[r²SCAN+rVV10//rev-vdW-DF2] Ru(acac)2(CO)2 adsorbed on Ru(10-15) precovered with 5.9 Si per nm², 1.69 nm² cell, acac: acetylacetonate (remark: the same calculation in rev-vdW-DF2 missed its lab check on clean surfaces): adsorption energy (negative if bound) = -2.40 eV